Calculated properties

4H-SiC, O_C-Ti_Si complex, 4H polytype, charge +1, spin 1/2, on the hexagonal site of C and the quasi-cubic site of Si, about Cs symmetry, nucleus: C with 3 Si at 1.83 to 1.85 Å and 1 Ti at 2.00 Å, 2.0 Å from the atom with the most spin, mean of 2 alike | PBEsol on HSE06 geometries | isotropic ¹³C hyperfine coupling constant: -8.22 MHz | axial component b of the carbon-13 hyperfine tensor (A∥ = a + 2b): 0.58 MHz | atomic spin population (Voronoi partitioning): 0.001 electrons